* ordered Sn1.25Si0.75Pb (P3m1, no. 156): DFT (PBEsol) theoretical band gap E_g 0.00 eV
* GdAgO2 (P63/mmc): HSEsol theoretical band gap E_g 3.84 eV
* wurtzite CdSe (P63mc, no. 186), [11-20]–[0001] shear strain: +6.75%: PBE0-1/3 theoretical band gap E_g 2.60 eV [experiment: unstrained CdSe (α, P63mc): band gap 1.74 eV (298 K)]
* Cr5B3 (I4/mcm), +2.25% shear strain between [001] and [100]: hybrid DFT (HSE06) theoretical band gap E_g 0.00 eV [experiment: unstrained Cr5B3 (I4/mcm): band gap 0 eV (metallic, no gap)]